Compound	System	Method	Remark	Shortest H(adsorbate)-Zr(surface) bond length [angstrom]	Shortest B(adsorbate)-O(surface) bond length [angstrom]	Largest change in B–H bond distance upon adsorption [angstrom]
BH$_3$ adsorbed on hydroxylated m-ZrO$_2$($\bar{1}$11), 4.5 bridging OH nm⁻²	molecular adsorption, coverage 0.75 nm⁻²	r²SCAN+rVV10	a bond of the surface opens	2.25	1.49	0.074